First-principles data

1. Pd<sub>8</sub>SbP<sub>2</sub> in C2/m, +1.5% (100) biaxial strain: r²SCAN density of states within about 0.4 eV of the Fermi level 0.384 states/eV per atom, energy relative to the unstrained cell 5.264 meV/atom, mean in-plane stress, positive in tension 3.501 GPa
2. Ti<sub>5</sub>VFe<sub>6</sub> intermetallic in Immm: v2-sregTM theoretical band gap 0.00 eV